Relaxed structures from a DFT study of the aqueous cleavage of the Si-Si bond of SiF3-SiH3 (a cluster model of silicon) by F⁻ with NH4⁺; 3 further explicit waters, its parts already together

They can include metastable forms and fragments. Learned potentials proposed many of the starting structures.

The reactants' complex (4 F, 13 H, 1 N, 3 O and 2 Si atoms, singlet), relaxed in B3LYP-D4 in a continuum of water:
23
pbc="F F F"
F 0.677 -1.401 0.029
Si -0.068 -1.458 1.451
F 1.092 -2.005 2.441
F -1.002 -2.774 1.339
Si -1.18 0.344 2.391
F -0.765 0.857 -1.961
N 0.968 -0.841 -2.828
O 0.914 2.306 -0.61
O 1.724 0.753 1.5
O -2.066 -0.622 -0.258
H -0.491 0.717 3.652
H -2.56 -0.09 2.727
H -1.219 1.5 1.475
H 1.103 -0.757 -3.841
H 1.864 -0.673 -2.359
H 0.235 -0.13 -2.484
H 0.66 -1.795 -2.612
H 0.443 3.092 -0.293
H 0.233 1.783 -1.12
H 1.879 1.338 2.256
H 1.453 1.355 0.762
H -2.297 -1.439 -0.724
H -1.597 -0.06 -0.935

The products' complex (4 F, 13 H, 1 N, 3 O and 2 Si atoms, singlet), relaxed in B3LYP-D4 in a continuum of water:
23
pbc="F F F"
F -0.099 -0.091 -3.295
Si -0.488 -0.552 -1.774
F -1.536 0.801 -1.665
F -1.794 -1.524 -1.616
Si -1.109 -1.413 2.217
F 0.5 -1.913 -1.932
N 2.446 -1.639 0.384
O 0.406 -0.057 -0.476
O -1.131 3.483 -1.37
O 0.042 2.282 0.815
H -2.052 -0.496 1.534
H 0.105 -0.672 2.637
H -1.768 -1.983 3.419
H 1.669 -0.997 0.058
H 2.888 -1.26 1.229
H 3.153 -1.732 -0.354
H 2.061 -2.566 0.594
H -1.974 3.936 -1.218
H -1.374 2.566 -1.616
H -0.727 -2.518 1.306
H -0.342 2.867 0.12
H 0.218 0.808 -0.025
H 0.904 2.671 1.029

An intermediate (4 F, 13 H, 1 N, 3 O and 2 Si atoms, singlet), relaxed in B3LYP-D4 in a continuum of water:
23
pbc="F F F"
F -1.812 0.979 1.715
Si -1.693 -0.576 0.968
F -0.277 -0.833 1.762
F -2.995 -1.076 1.827
Si -1.842 0.31 -1.198
F -1.564 -2.163 0.271
N 2.272 -0.875 0.307
O 1.718 1.724 -0.561
O 0.764 -2.874 -1.008
O 0.087 2.907 1.291
H -1.893 1.794 -1.241
H -3.074 -0.213 -1.851
H -0.683 -0.141 -2.014
H 1.984 -0.942 1.288
H 2.042 0.087 -0.05
H 3.281 -1.038 0.237
H 1.755 -1.602 -0.242
H 1.099 2.18 0.064
H 1.295 1.783 -1.431
H -0.113 -2.691 -0.612
H 0.646 -2.714 -1.957
H -0.359 3.704 0.966
H -0.635 2.27 1.471

An intermediate (4 F, 13 H, 1 N, 3 O and 2 Si atoms, singlet), relaxed in B3LYP-D4 in a continuum of water:
23
pbc="F F F"
F -0.059 0.989 0.881
Si -1.325 -0.146 1.219
F -2.42 -1.439 1.403
F -1.742 0.599 2.671
Si -2.821 1.063 -0.181
F -0.137 -1.106 2.001
N 1.25 1.638 -1.443
O 1.866 -1.079 -1.062
O 2.536 -1.032 1.545
O -0.736 -1.104 -0.479
H -2.126 1.833 -1.261
H -3.809 0.198 -0.9
H -3.655 2.08 0.536
H 0.661 1.861 -2.253
H 0.675 1.62 -0.579
H 1.655 0.684 -1.545
H 1.996 2.337 -1.361
H 2.264 -1.144 -0.153
H 2.233 -1.808 -1.583
H 2.931 -1.824 1.94
H 1.59 -1.056 1.81
H -1.067 -2.017 -0.501
H 0.24 -1.147 -0.705

An intermediate (4 F, 13 H, 1 N, 3 O and 2 Si atoms, singlet), relaxed in B3LYP-D4 in a continuum of water:
23
pbc="F F F"
F 0.734 2.9 -2.674
Si 0.337 1.36 -2.341
F -1.147 1.861 -1.725
F -0.42 0.509 -3.501
Si 0.896 -1.699 2.835
F 1.827 0.822 -2.865
N -3.015 0.147 -0.41
O 2.726 -0.648 -0.18
O -0.753 0.58 1.226
O 0.672 0.667 -0.82
H 1.515 -1.549 4.219
H 2.205 -2.028 2.102
H 0.42 -3.14 2.979
H -2.297 0.22 0.346
H -2.694 0.738 -1.19
H -3.927 0.475 -0.072
H -3.099 -0.827 -0.724
H 2.967 -1.332 -0.826
H 2.503 -1.136 0.642
H -0.286 -0.136 1.812
H -0.743 1.4 1.747
H 1.539 0.127 -0.611
H 0.042 0.69 0.031
